crystal; symmetry; theory; result
monoclinic Zr4SnTe5; C2/m, no. 12; r2SCAN+rVV10; "average Bader volume per Zr atom 15.7 Å³; average Bader volume per Sn atom 32.0 Å³; average Bader volume per Te atom 38.5 Å³"
tetragonal Mo5NiIr4; P4/mmm, no. 123; r²SCAN; "average Bader volume per Mo atom 12.9 Å³; average Bader volume per Ni atom 12.7 Å³; average Bader volume per Ir atom 16.7 Å³"
Sr2AgAuSb2; P-6m2; r2SCAN+rVV10; "average Bader volume per Sr atom 19.8 Å³; average Bader volume per Ag atom 25.8 Å³; average Bader volume per Au atom 29.9 Å³; average Bader volume per Sb atom 35.9 Å³"
monoclinic Ac2(CN2)Se2; C2/m, no. 12; r²SCAN; "average Bader volume per Ac atom 24.9 Å³; average Bader volume per C atom 6.1 Å³; average Bader volume per N atom 17.0 Å³; average Bader volume per Se atom 38.0 Å³"
triclinic GaPTeSe3; P1, no. 1; r2SCAN+rVV10; "average Bader volume per Ga atom 15.6 Å³; average Bader volume per P atom 16.3 Å³; average Bader volume per Te atom 37.8 Å³; average Bader volume per Se atom 32.0 Å³"
monoclinic ThPuBr5; P21/m, no. 11; r2SCAN+rVV10; "average Bader volume per Th atom 23.6 Å³; average Bader volume per Pu atom 23.4 Å³; average Bader volume per Br atom 32.3 Å³"
cubic Y4AuGa12; Im-3m, no. 229; r²SCAN; "average Bader volume per Y atom 15.8 Å³; average Bader volume per Au atom 24.9 Å³; average Bader volume per Ga atom 19.4 Å³"
MgMn3Pd6; P-1; r²SCAN; "average Bader volume per Mg atom 5.4 Å³; average Bader volume per Mn atom 11.5 Å³; average Bader volume per Pd atom 18.4 Å³"
trigonal InTi3S6; P-3m1, no. 164; r2SCAN+rVV10; "average Bader volume per In atom 26.0 Å³; average Bader volume per Ti atom 8.7 Å³; average Bader volume per S atom 24.1 Å³"
Rb5UO6; C2/m; r²SCAN; "average Bader volume per Rb atom 26.4 Å³; average Bader volume per U atom 14.2 Å³; average Bader volume per O atom 17.1 Å³"
orthorhombic Y5Rh2Te2; Cmce, no. 64; r2SCAN+rVV10; "average Bader volume per Y atom 17.0 Å³; average Bader volume per Rh atom 32.2 Å³; average Bader volume per Te atom 41.4 Å³"
Pd3Pt3Al2; Pmmm; r²SCAN; "average Bader volume per Pd atom 15.8 Å³; average Bader volume per Pt atom 19.1 Å³; average Bader volume per Al atom 6.0 Å³"
triclinic Li4Fe2Cr3Ti3O16; P1, no. 1; r2SCAN+U; "average Bader volume per Li atom 2.9 Å³; average Bader volume per Fe atom 8.1 Å³; average Bader volume per Cr atom 7.4 Å³; average Bader volume per Ti atom 6.7 Å³; average Bader volume per O atom 13.1 Å³"
C9H14Br2N4; P21/m; r2SCAN+rVV10; "average Bader volume per C atom 9.5 Å³; average Bader volume per H atom 5.7 Å³; average Bader volume per N atom 11.1 Å³; average Bader volume per Br atom 42.2 Å³"
orthorhombic LaN (lanthanum nitride); Pmmn, no. 59; r²SCAN; "average Bader volume per La atom 20.1 Å³; average Bader volume per N atom 17.3 Å³"
Mg2CoRhAs2; Ibam; r²SCAN; "average Bader volume per Mg atom 6.1 Å³; average Bader volume per Co atom 12.9 Å³; average Bader volume per Rh atom 19.2 Å³; average Bader volume per As atom 26.5 Å³"
orthorhombic La2AlGe3; Imm2, no. 44; r²SCAN; "average Bader volume per La atom 24.0 Å³; average Bader volume per Al atom 15.1 Å³; average Bader volume per Ge atom 26.8 Å³"
orthorhombic Sr3Pd3Al8; Immm, no. 71; r²SCAN; "average Bader volume per Sr atom 19.4 Å³; average Bader volume per Pd atom 31.1 Å³; average Bader volume per Al atom 18.6 Å³"
monoclinic C10H6Cu2N4; C2/c, no. 15; r2SCAN+rVV10; "average Bader volume per Cu atom 14.6 Å³; average Bader volume per C atom 11.0 Å³; average Bader volume per N atom 15.5 Å³; average Bader volume per H atom 6.2 Å³"
orthorhombic Sr2Bi2O5; Pnma, no. 62; r²SCAN; "average Bader volume per Sr atom 17.6 Å³; average Bader volume per Bi atom 24.2 Å³; average Bader volume per O atom 17.4 Å³"
Cd2NpMoO8; Cmmm; r2SCAN+U; "average Bader volume per Cd atom 13.9 Å³; average Bader volume per Np atom 14.6 Å³; average Bader volume per Mo atom 8.7 Å³; average Bader volume per O atom 13.6 Å³"
orthorhombic CaAlO(BO3); Ccc2, no. 37; r²SCAN; "average Bader volume per Ca atom 12.5 Å³; average Bader volume per Al atom 3.5 Å³; average Bader volume per B atom 1.6 Å³; average Bader volume per O atom 17.5 Å³"
Li4AgI5; P3m1; r2SCAN+rVV10; "average Bader volume per Li atom 4.1 Å³; average Bader volume per Ag atom 25.1 Å³; average Bader volume per I atom 56.2 Å³"
rhombohedral CuAlP2Se6; R3, no. 146; r2SCAN+rVV10; "average Bader volume per Cu atom 16.3 Å³; average Bader volume per Al atom 6.0 Å³; average Bader volume per P atom 15.1 Å³; average Bader volume per Se atom 29.6 Å³"
trigonal NiV2Se4; P-3m1, no. 164; r2SCAN+rVV10; "average Bader volume per Ni atom 10.8 Å³; average Bader volume per V atom 10.5 Å³; average Bader volume per Se atom 25.2 Å³"
monoclinic Ca2MgPt2Al3; Cm, no. 8; r²SCAN; "average Bader volume per Ca atom 14.4 Å³; average Bader volume per Mg atom 8.8 Å³; average Bader volume per Pt atom 40.3 Å³; average Bader volume per Al atom 15.4 Å³"
AgZnGa4; P2/c; r²SCAN; "average Bader volume per Ag atom 19.0 Å³; average Bader volume per Zn atom 15.4 Å³; average Bader volume per Ga atom 17.4 Å³"
hexagonal Sr2Pt7Ga12; P-6, no. 174; r²SCAN; "average Bader volume per Sr atom 17.6 Å³; average Bader volume per Pt atom 23.6 Å³; average Bader volume per Ga atom 13.9 Å³"
tetragonal Ni8In2Bi; P4/mmm, no. 123; r²SCAN; "average Bader volume per Ni atom 12.6 Å³; average Bader volume per In atom 14.0 Å³; average Bader volume per Bi atom 23.0 Å³"
orthorhombic FeCl4 (iron tetrachloride); Cmmm, no. 65; r2SCAN+U+rVV10; "average Bader volume per Fe atom 8.9 Å³; average Bader volume per Cl atom 26.1 Å³"
C4H6Cl4Cu4N4; P21/c; r2SCAN+rVV10; "average Bader volume per Cu atom 13.4 Å³; average Bader volume per C atom 8.2 Å³; average Bader volume per N atom 11.8 Å³; average Bader volume per H atom 6.2 Å³; average Bader volume per Cl atom 26.3 Å³"
monoclinic Ca2AgPuO6; C2/m, no. 12; r2SCAN+U; "average Bader volume per Ag atom 18.5 Å³; average Bader volume per Ca atom 12.8 Å³; average Bader volume per Pu atom 13.2 Å³; average Bader volume per O atom 14.6 Å³"